Calculated properties

Calculations on LiMgPt2 (Fm-3m) with PBEsol yield an atomic volume of 13.9 Å³/atom.
With r²SCAN+rVV10, we obtain for KNa2Li2Bi4 (Cm) an atomic volume of 29.8 Å³/atom.
With r²SCAN, we obtain for TiPd2Pt (I4/mmm) an atomic volume of 14.9 Å³/atom.
Calculations on BaNi2Ge (P6_3/mmc) with r²SCAN yield an atomic volume of 20.5 Å³/atom.
Calculations on MoAsTe (P6_3/mmc) with r²SCAN+D4 yield an atomic volume of 22.3 Å³/atom.
With PBE, we obtain for YPt2B2C (I4/mmm) an atomic volume of 13.0 Å³/atom.
With r²SCAN, we obtain for CsPtTl (P2_1/m) (nonmagnetic calculation) an atomic volume of 35.4 Å³/atom.
Calculations on CaNiBeN (P4/nmm) with PBE yield an atomic volume of 13.1 Å³/atom.
With r²SCAN+rVV10, we obtain for Cs4SnSiP4 (I222) an atomic volume of 34.5 Å³/atom.
With r²SCAN, we obtain for Y2RuGe2 (C2/m) an atomic volume of 20.6 Å³/atom.
Calculations on LiLaSn2 (P2_1/m) with r²SCAN yield an atomic volume of 25.4 Å³/atom.
Calculations on YFe2Al10 (Cmcm) with r²SCAN yield an atomic volume of 15.3 Å³/atom.